Computed values

Crystal  Space group  Case  Method  Workfunction [eV]  measured
PtSeTe  P3m1  (11-20) surface, 9.8 Å thick film  r²SCAN  4.78  -
lutetium nickel borocarbide  I4/mmm  (100) surface, 3.5 Å thick film  r²SCAN  4.59  -
Pd3Gd  Pm-3m  (111) surface, 9.4 Å thick film  PBEsol  4.07  -
copper  -  (110) surface, 6.3 Å thick film  PBEsol  4.47  work function = 4.7 eV (fcc, (110) face)
TiMoC2  P-6m2  (11-20) surface, 7.1 Å thick film  RPBE  3.55  -
orthorhombic tungsten phosphide  -  (100) surface, 5.8 Å thick film  PBEsol  5.11  -
delta-titanium hydride  Fm-3m  (111) surface, 12.8 Å thick film  r²SCAN  4.07  -
CoGa3  P42/mnm  (100) surface, 6.3 Å film  PBE  4.22  -